Simulation summary

Rb$_{2}$W$_{2}$O$_{7}$ (P2$_{1}$/c)
functional: r²SCANh
electronic dielectric constant: 3.58
lowest zone-center optical phonon frequency: 31 cm⁻¹
maximum phonon frequency ω$_{max}$ at Γ (with NAC): 940 cm⁻¹

Y$_{2}$InSe (P6$_{3}$/mmc)
functional: r2SCAN
bulk modulus B: 66 GPa

Sc$_{3}$Cu$_{2}$Ga (P$\bar{3}$m1), (10$\bar{1}$2)-oriented surface
functional: r2SCAN
work function: 3.76 eV

mu-Ta$_{7}$Ni$_{6}$, (0001)-oriented surface, nonmagnetic calculation
functional: r2SCAN
surface energy γ: 2.60 J/m²

Lu$_{2}$CdO$_{4}$ (Pnma)
functional: r2SCAN
density ρ: 9.61 g/cm3
formation energy with respect to competing phases: 104 meV per atom
cohesive energy: 6.03 eV atom⁻¹

NaAu$_{3}$O$_{4}$ (P2$_{1}$/c)
functional: r2SCAN
bulk modulus B: 84 GPa

KAl2Ge2 (I4/mmm)
functional: r2SCAN
ΔH$_{f}$: -0.18 eV atom⁻¹

Ti$_{3}$Mo$_{3}$B$_{4}$ (Amm2)
functional: time-dependent r²SCAN
energy of the dominant peak in the electron energy-loss spectrum from time-dependent DFT: 23.4 eV